{"formula": "TiWN", "sg": "#109", "case": "(110) surface, 4.5 Å film", "xc": "DFT-PBEsol", "density of states N(E) averaged over approximately EF ± 0.2 eV [states/eV per atom]": 0.955}
{"formula": "Fe3Co2Ni3", "sg": "#99", "case": "(110) surface, 5.2 Å film", "xc": "DFT-HSE06", "density of states N(E) averaged over approximately EF ± 0.2 eV [states/eV per atom]": 0.197, "electron spin polarization in an energy window around EF [%]": 5.19, "largest single-site spin moment (m_max) [μ_B]": 3.360}
{"formula": "Sc5Ag4In", "sg": "P4/mmm", "xc": "HSEsol", "density of states N(E) averaged over approximately EF ± 0.2 eV [states/eV per atom]": 0.553}
{"formula": "Ti5ZnGa2", "sg": "#139", "case": "(100) surface, 4.0 Å film", "xc": "DFT-r2SCAN", "density of states N(E) averaged over approximately EF ± 0.2 eV [states/eV per atom]": 1.293}
{"formula": "Sc3Mo4", "sg": "#139", "case": "(100) surface, 6.3 Å film", "xc": "AM05", "density of states N(E) averaged over approximately EF ± 0.2 eV [states/eV per atom]": 1.656}
{"formula": "ZrTi6Ge4", "sg": "R-3m", "case": "(0001) surface, 7.0 Å film", "xc": "DFT-PBEsol", "density of states N(E) averaged over approximately EF ± 0.2 eV [states/eV per atom]": 1.329}
{"formula": "SrRu2Ge2", "sg": "#139", "case": "(101) surface, 11.9 Å film", "xc": "DFT-PBEsol", "density of states N(E) averaged over approximately EF ± 0.2 eV [states/eV per atom]": 0.606}
{"formula": "YPtGa4", "sg": "#63", "case": "(110) surface, 8.1 Å film", "xc": "DFT-HSE06", "density of states N(E) averaged over approximately EF ± 0.2 eV [states/eV per atom]": 0.383}
{"formula": "ordered SrMg0.5Zn0.5", "sg": "#123", "xc": "DFT-PBEsol", "density of states N(E) averaged over approximately EF ± 0.2 eV [states/eV per atom]": 0.753, "Fermi velocity averaged over the Fermi surface [10⁵ m/s]": 4.294}
{"formula": "NbRu5", "sg": "#65", "case": "(100) surface, 3.8 Å film", "xc": "optB86b-vdW", "density of states N(E) averaged over approximately EF ± 0.2 eV [states/eV per atom]": 1.628}
{"formula": "Mg3Ga", "sg": "#221", "xc": "DFT (LDA)", "density of states N(E) averaged over approximately EF ± 0.2 eV [states/eV per atom]": 0.383, "Fermi velocity averaged over the Fermi surface [10⁵ m/s]": 10.64}
{"formula": "HfV2Ga4", "sg": "#139", "case": "(101) surface, 8.0 Å film", "xc": "DFT-r2SCAN", "density of states N(E) averaged over approximately EF ± 0.2 eV [states/eV per atom]": 0.704}
{"formula": "SrPtAgGa2", "sg": "#129", "case": "(100) surface, 6.6 Å film", "xc": "r2SCAN+SOC", "remark": "doubtful", "density of states N(E) averaged over approximately EF ± 0.2 eV [states/eV per atom]": 0.446}
{"formula": "SrLa5Au6", "sg": "#65", "case": "(100) surface, 7.9 Å film", "xc": "HISS", "density of states N(E) averaged over approximately EF ± 0.2 eV [states/eV per atom]": 0.623}
{"formula": "DyCo2Ge2", "sg": "#139", "xc": "HSEsol", "density of states N(E) averaged over approximately EF ± 0.2 eV [states/eV per atom]": 0.239, "electron spin polarization in an energy window around EF [%]": -1.77, "largest single-site spin moment (m_max) [μ_B]": 5.051}
{"formula": "AuAgIn", "sg": "#107", "case": "(110) surface, 11.2 Å film", "xc": "DFT-HSE06", "density of states N(E) averaged over approximately EF ± 0.2 eV [states/eV per atom]": 0.204}
{"formula": "Nb5Mo", "sg": "#65", "xc": "DFT (LDA)", "density of states N(E) averaged over approximately EF ± 0.2 eV [states/eV per atom]": 1.148}
{"formula": "CuAl2-type Ta2Ni", "sg": "I4/mcm", "case": "(100) surface, 9.2 Å film", "xc": "DFT-PBEsol", "density of states N(E) averaged over approximately EF ± 0.2 eV [states/eV per atom]": 1.088}
{"formula": "PdAg3", "sg": "Pmmn", "case": "(100) surface, 9.3 Å film", "xc": "r2SCAN+SOC", "density of states N(E) averaged over approximately EF ± 0.2 eV [states/eV per atom]": 0.304}
{"formula": "PuTe2", "sg": "#129", "case": "(100) surface, 10.9 Å film", "xc": "DFT-PBEsol", "density of states N(E) averaged over approximately EF ± 0.2 eV [states/eV per atom]": 2.625, "electron spin polarization in an energy window around EF [%]": 95.41, "largest single-site spin moment (m_max) [μ_B]": 4.911}
{"formula": "CuIn", "sg": "I4/m", "case": "(100) surface, 4.7 Å film", "xc": "DFT-HSE06", "density of states N(E) averaged over approximately EF ± 0.2 eV [states/eV per atom]": 0.354}
{"formula": "Ta7Cr6", "case": "(10-11) thin film, about 8 Å thick, with W for the outermost Cr", "xc": "WC", "density of states N(E) averaged over approximately EF ± 0.2 eV [states/eV per atom]": 1.127}
{"formula": "Y4Zn3Al", "sg": "R-3m", "case": "(10-10) surface, 4.3 Å film", "xc": "DFT-PBEsol", "density of states N(E) averaged over approximately EF ± 0.2 eV [states/eV per atom]": 1.059}
{"formula": "ZrCu2Sn", "sg": "#194", "case": "(10-10) surface, 11.1 Å film", "xc": "DFT-PBEsol", "density of states N(E) averaged over approximately EF ± 0.2 eV [states/eV per atom]": 0.386}
{"formula": "CaMgAgGa", "sg": "#216", "case": "(110) surface, 4.9 Å film", "xc": "vdW-DF3-opt2", "density of states N(E) averaged over approximately EF ± 0.2 eV [states/eV per atom]": 0.529}
{"formula": "MnIr2Al4", "sg": "#166", "case": "(0001) surface, 20.1 Å film", "xc": "DFT-r2SCAN", "density of states N(E) averaged over approximately EF ± 0.2 eV [states/eV per atom]": 0.341, "electron spin polarization in an energy window around EF [%]": -41.18, "largest single-site spin moment (m_max) [μ_B]": 3.557}
{"formula": "Pt2AuZn6", "sg": "#12", "case": "(100) surface, 8.1 Å film", "xc": "BEEF-vdW", "density of states N(E) averaged over approximately EF ± 0.2 eV [states/eV per atom]": 0.340}
{"formula": "Sc2Ni2Si", "sg": "#71", "case": "(100) surface, 7.8 Å film", "xc": "r2SCAN+rVV10", "density of states N(E) averaged over approximately EF ± 0.2 eV [states/eV per atom]": 0.727}
{"formula": "Y2Sc3", "sg": "#139", "xc": "HLE17", "density of states N(E) averaged over approximately EF ± 0.2 eV [states/eV per atom]": 1.820}
{"formula": "Ag2CuIn4", "sg": "C2/m", "case": "(001) surface, 10.5 Å film", "xc": "DFT-r2SCAN", "remark": "doubtful", "density of states N(E) averaged over approximately EF ± 0.2 eV [states/eV per atom]": 0.406}
{"formula": "Mo2IrCo", "sg": "P4/mmm", "xc": "DFT-HSE06", "density of states N(E) averaged over approximately EF ± 0.2 eV [states/eV per atom]": 0.410, "Fermi velocity averaged over the Fermi surface [10⁵ m/s]": 7.793}
{"formula": "PtTa2S6", "sg": "#12", "case": "two-dimensional crystal, 2 layers", "xc": "rVV10", "density of states N(E) averaged over approximately EF ± 0.2 eV [states/eV per atom]": 0.132}